{"formula": "Al(111) slab, initially bare, with S surface coverage of 3.6 atoms per square nanometre", "case": "0.83 nm² surface cell", "xc": "r2SCAN+rVV10", "remark": "from a provisional projection", "mean ICOHP of the intact back bonds to Al before the modification (surface Al bonded to 1 S of the added atoms) [eV]": -1.97, "mean ICOHP of the intact back bonds to Al after the modification (surface Al bonded to 1 S of the added atoms) [eV]": -1.75}